Calculated properties

We ran r²SCAN on the (111) face of La<sub>2</sub>Po<sub>2</sub>O<sub>7</sub> (Fd-3m) (remark: perhaps lowered by a distortion) and found that its surface formation energy is 0.74 J m⁻².

When Ni<sub>5</sub>Zn<sub>2</sub>SiB<sub>2</sub> (P4/mbm) is calculated with r²SCAN, the magnetization M is 0.00 Bohr magnetons per atom.